r²SCAN predicts that BeP<sub>4</sub>SiSnZn (I-4) has a heat of formation of -0.32 eV atom⁻¹. MACE-MPA-0 (machine-learned potential) predicts that PSbY<sub>2</sub> (P4/mmm) has a heat of formation of -1.29 eV atom⁻¹. SOGGA predicts that Br<sub>2</sub>Cl<sub>2</sub>ORbV (C2) has a heat of formation of -1.52 eV atom⁻¹. r2SCAN+D3(BJ) gives AsAuLa (P6<sub>3</sub>/mmc) a heat of formation of -1.13 eV atom⁻¹. HSE06+D3(BJ) predicts that S<sub>2</sub>Se<sub>2</sub>SnW (P-6m2) has a heat of formation of -0.36 eV atom⁻¹. LDA predicts that AgGaGeS<sub>3</sub>Se (P1) (remark: doubtful: it includes the strain energy of another functional's geometry) has a heat of formation of -0.45 eV atom⁻¹. HSE predicts that Li<sub>2</sub>MgSe<sub>4</sub>Sn (I-4) has a heat of formation of -1.07 eV atom⁻¹. HSE predicts that AgCoCuTi (P4mm) (remark: doubtful: it includes the strain energy of another functional's geometry) has a heat of formation of 0.16 eV atom⁻¹. GGA-PBEsol gives BPd<sub>2</sub> (Pnnm) a heat of formation of -0.29 eV atom⁻¹. rVV10 gives Al<sub>2</sub>Br<sub>3</sub>Cl<sub>2</sub>I (P1) a heat of formation of -1.40 eV atom⁻¹. r²SCAN gives AlLaPd (P-6m2) a heat of formation of -0.75 eV atom⁻¹. PET-OMAD-S (machine-learned potential) predicts that In<sub>3</sub>Zn (Pm-3m) has a heat of formation of 0.09 eV atom⁻¹. HSE gives GaPt<sub>5</sub> (Cmmm) a heat of formation of -0.39 eV atom⁻¹. RPA@r2SCAN predicts that CuGePSe (R3m) has a heat of formation of -0.19 eV atom⁻¹. r2SCAN+D3(BJ)-ATM predicts that Hf<sub>2</sub>O<sub>6</sub>Zr (Cm) (remark: doubtful: it includes the strain energy of another functional's geometry) has a heat of formation of -3.64 eV atom⁻¹. WC gives AlAs<sub>3</sub>Ga<sub>2</sub> (P-3m1) a heat of formation of -0.12 eV atom⁻¹.